rev-vdW-DF2 predicts that the elementary step CCHOH* + * → CCHO* + H* on Ir(111) (remark: this method missed its lab check) has a forward activation barrier from the adsorbed reactant of 0.55 eV. r2SCAN+rVV10//rev-vdW-DF2 gives the elementary step CF3C(O)CC(O)CF(O)O* + * → CF3C(O)CC(O)CFO* + O* on Cu(111) (remark: the same calculation in rev-vdW-DF2 missed its lab check) a forward activation barrier from the adsorbed reactant of 0.56 eV. RPBE//rev-vdW-DF2 gives the reaction Al(hfac)I2* → AlI2* + hfac* on Al-terminated θ-CuAl2(001) (hfac: hexafluoroacetylacetonate) (remark: an adsorbate has partly split) a forward activation barrier from the adsorbed reactant of 0.58 eV. RPBE//rev-vdW-DF2 predicts that the reaction CH2CHCHC* → CHCHCHC* + H* on Al-terminated RuAl(100) has a forward activation barrier from the adsorbed reactant of 1.31 eV. rev-vdW-DF2 gives splitting of chemisorbed SiBr2N(CH3)2 into adsorbed SiBrN(CH3)2 and a bromine adatom on Si-terminated C54-type TiSi2(111) (remark: this method missed its lab check) a forward activation barrier from the adsorbed reactant of 0.46 eV. r2SCAN+rVV10//rev-vdW-DF2 gives the elementary step CCCCHO* + * → CCCCO* + H* on Ru(10-11) (remark: the same calculation in rev-vdW-DF2 missed its lab check) a forward activation barrier from the adsorbed reactant of 0.83 eV. RPBE//rev-vdW-DF2 predicts that the reaction Rh(EtCp)* → Rh(cyclo[C(CHCH3)CHCHCHCH])* + H* on Rh(211) has a forward activation barrier from the adsorbed reactant of 0.58 eV. RPBE//rev-vdW-DF2 gives transfer of CO from adsorbed Mo(CO) to the Mo(321) surface, leaving a Mo adatom a forward activation barrier from the adsorbed reactant of 0.07 eV.